DFT results

Q: What does OFR2 give for cubic AuCu [Pm3̄m, No. 221] (remark: doubtful: it includes the strain energy of another functional's geometry)?
A: The energy relative to the I41/amd structure is -12.79 meV/atom.

Q: What does r²SCAN give for tetragonal YVO₄ [P4/nbm, No. 125]?
A: The energy relative to the I41/amd structure is 76.99 meV/atom.

Q: What does HSE give for orthorhombic LuVO₄ [Cmcm, No. 63] (remark: doubtful: it includes the strain energy of another functional's geometry)?
A: The energy relative to the I41/amd structure is 59.02 meV/atom.

Task: estimate the WC result for rhombohedral SrSi₂ [R3̄m, No. 166] (remark: doubtful: it includes the strain energy of another functional's geometry).
Answer: energy relative to the I41/amd structure 30.67 meV/atom

Task: estimate the LDA result for tetragonal LaVO₄ [I4₁/a, No. 88] (initial symmetry C2/c).
Answer: energy relative to the I41/amd structure 7.98 meV/atom

Q: What does LDA+U give for orthorhombic ScVO₄ [Cmcm, No. 63] (remark: doubtful: it includes the strain energy of another functional's geometry)?
A: The energy relative to the I41/amd structure is 30.68 meV/atom.